First-principles data

formula, space group, system, method, remark, top zone-centre optical mode [cm-1]
PbCd4Se5, Imm2, -, DFT (PBEsol), without LO-TO splitting, 187
CuCdOS, No. 129, -, SevenNet-0 (machine-learned potential), without LO-TO splitting, 516
marcasite-type iron diselenide, No. 58, -, DFT (PBEsol), without LO-TO splitting, 327
MoPt2-type Pt2W, -, uniaxially strained by -2.25% along [100], HSE06 hybrid DFT, without LO-TO splitting, 193